Computed values

Pr2NBr2F (Ibam), element: N, hole: whole by r²SCAN, with a whole hole → first inflection point of the N K-edge with a full core hole 397.2 eV, position of the first N K-edge XANES peak (full core hole) 399.5 eV, X-ray absorption cross section at the first maximum of the nitrogen K edge in the full-core-hole approximation 2.280 Mb, N K-edge XAS energy at maximum intensity, E_max (FCH) 399.5 eV